{"compound": "Ca2Pd6Ga", "space_group": "C2/m", "method": "PBEsol", "Debye temperature from elastic constants [K]": 273.3}